Simulation summary

PtIn₂(111) (Fm3̄m) covered by Hf₃Al₃C₅(0001) (P6₃/mmc) | r2SCAN+rVV10 | work of separation: 2.02 J/m² | shortest distance across: 2.62 Å | contact potential: -1.49 eV
bismuth sulfide (100) (Pnma) covered by zirconium digermanide (010) (Cmcm) | r2SCAN+rVV10 (remark: this method failed a lab check: work of separation) | work of separation: 1.30 J/m²
P63/mmc Ti3SiC2(0001) on Pm-3m ScPt(111) | r2SCAN+rVV10 | work of separation: 3.73 J/m² | shortest distance across: 2.33 Å | contact potential: 0.77 eV
SrZn₂As₂(0001) (P3̄m1) covered by rhodium(111) (Fm3̄m) | r2SCAN+rVV10 (remark: this method failed a lab check: work of separation) | work of separation: 2.40 J/m²
two-layer V₂CS₂ slab | r2SCAN+rVV10 (remark: this method failed a lab check: work of separation) | work of separation: 0.404 J/m²
hafnium disulfide (0001) (P3̄m1) covered by copper aluminum ditelluride (001) (I4̄2d) | r2SCAN+rVV10 | work of separation: 0.14 J/m² | shortest distance across: 3.56 Å | interface dipole: -0.09 eV
magnesium tetraboride (100) (Pnma) covered by indium monotelluride (111) (Fm3̄m) | r2SCAN+rVV10 (remark: this method failed a lab check: work of separation) | work of separation: 0.73 J/m²
magnesium fluoride (110) (P4₂/mnm) covered by V₃Sb(100) (Pm3̄n) | r2SCAN+rVV10 (remark: this method failed a lab check: work of separation) | work of separation: 0.60 J/m²
molybdenum diselenide (0001) (P6₃/mmc) covered by cuprous oxide (111) (Pn3̄m) | r2SCAN+rVV10 | work of separation: 0.54 J/m² | shortest distance across: 2.60 Å | interface dipole: 0.55 eV
P-6m2 TaN(11-20) on C2/c Nb2O5(100) | r2SCAN+rVV10 (remark: this method failed a lab check: work of separation) | work of separation: 3.96 J/m²
P-4m2 AlInAs2(112) [zincblende (110)] on I-42d CuInSe2(110), fit 2 | r2SCAN+rVV10 | work of separation: 1.34 J/m² | shortest distance across: 2.35 Å | interface dipole: -0.12 eV
germanium difluoride (101) (P2₁2₁2₁) covered by trinickel phosphide (101) (I4̄) | r2SCAN+rVV10 (remark: this method failed a lab check: work of separation) | work of separation: 0.89 J/m²
SmSI(0001) (R3̄m) covered by scandium trialuminide (110) (Pm3̄m) | r2SCAN+rVV10 (remark: this method failed a lab check: work of separation) | work of separation: 0.34 J/m²
rubidium tetrachlorozincate (001) (Pnma) covered by Ca₄Bi₂O(001) (I4/mmm) | r2SCAN+rVV10 | work of separation: 0.34 J/m² | shortest distance across: 2.83 Å | interface dipole: 1.40 eV
silicon diselenide (110) (Ibam) covered by HfGeTe₄(010) (Cmc2₁) | r2SCAN+rVV10 | work of separation: 0.16 J/m² | shortest distance across: 3.49 Å | interface dipole: 0.18 eV
vanadium pentoxide (001) (P2₁/m) covered by zinc metasilicate (110) (C2/c) | r2SCAN+rVV10 | work of separation: 0.29 J/m² | shortest distance across: 2.10 Å | interface dipole: 0.39 eV